Calculated properties

Compound	Space group	Case	Theory	Result
Mo2AlSiGe2	Amm2, orthorhombic	-	r2SCAN meta-GGA	average DOS within approximately ±0.4 eV of the Fermi level 0.383 states/eV per atom; MoAlGe–MoSiGe mixing energy (I4mm endmembers as reference) -12.87 meV per atom
Ce2Br5	P21/m	-	GGA-PBEsol	net magnetization 0.43 Bohr magnetons per atom
YAl	Cmcm, orthorhombic	(001) surface plane, 4.4 Å thick film	GGA-PBEsol	electron work function 3.37 eV
Rh10GeAs4	C2/m	Co substituting for Rh (site 4 of 5), 1 in 30	GGA-PBEsol	substitution energy E_sub 0.80 eV